Simulation summary

Formula & Space group & Method & Result \\
\hline
PtTe6Ti2 & P-31m, trigonal & r²SCAN+rVV10 & exfoliation energy 18.9 meV/Å²; exfoliation energy 79 meV/atom; exfoliation energy from a better stacking 19.8 meV/Å²; layer states at Fermi level 0.46 per eV per atom; layer work function 4.64 eV \\
MnPS3 & P-31m & r²SCAN+rVV10 & exfoliation energy 15.7 meV/Å²; exfoliation energy 50 meV/atom; exfoliation energy from a better stacking 16.4 meV/Å²; layer ionisation energy 6.19 eV; layer electron affinity 4.12 eV \\
C12H10Cu2N4O8 & P21/c, monoclinic & r²SCAN+rVV10 & exfoliation energy 24.7 meV/Å²; exfoliation energy 30 meV/atom; layer ionisation energy 5.30 eV; layer electron affinity 3.67 eV \\
AlTe & Fmm2, orthorhombic & r²SCAN+rVV10 & exfoliation energy 12.8 meV/Å²; exfoliation energy 46 meV/atom; exfoliation energy from a better stacking 13.9 meV/Å² \\
Ca3LaNi2 & C2/m, monoclinic & r²SCAN+rVV10 & exfoliation energy 64.2 meV/Å²; exfoliation energy 252 meV/atom; exfoliation energy from a better stacking 64.4 meV/Å²; layer states at Fermi level 0.70 per eV per atom; layer work function 2.94 eV \\
Cl2GeLaY & P3m1, trigonal & r²SCAN+rVV10 & exfoliation energy 14.1 meV/Å²; exfoliation energy 44 meV/atom; layer step in vacuum level 0.16 eV; layer thickness between outermost nuclei 6.48 Å \\
FGaSe & Pnnm, orthorhombic & r²SCAN+rVV10 & exfoliation energy 23.7 meV/Å²; exfoliation energy 77 meV/atom; layer ionisation energy 7.82 eV; layer electron affinity 4.20 eV; layer thickness between outermost nuclei 4.10 Å \\
Ba8Rh3S & R-3m, rhombohedral & r²SCAN+rVV10 & exfoliation energy 33.4 meV/Å²; exfoliation energy 196 meV/atom; exfoliation energy from a better stacking 33.8 meV/Å²; layer states at Fermi level 1.04 per eV per atom; layer work function 2.43 eV \\
NaSeBr4 & P-1 & r²SCAN+rVV10 & exfoliation energy 11.8 meV/Å²; exfoliation energy 58 meV/atom; layer ionisation energy 6.65 eV; layer electron affinity 6.18 eV \\
ZnZrCl6 & P-31c & r²SCAN+rVV10 & exfoliation energy 11.7 meV/Å²; exfoliation energy 49 meV/atom; layer ionisation energy 8.31 eV; layer electron affinity 4.59 eV \\
CdTeAt & C2/m & r²SCAN+rVV10 & exfoliation energy 18.2 meV/Å²; exfoliation energy 108 meV/atom; layer ionisation energy 5.29 eV \\
Cr2Se6Ti & C2/m, monoclinic & r²SCAN+rVV10 & exfoliation energy 21.5 meV/Å²; exfoliation energy 75 meV/atom; exfoliation energy from a better stacking 25.3 meV/Å²; layer states at Fermi level 0.42 per eV per atom; layer work function 6.04 eV \\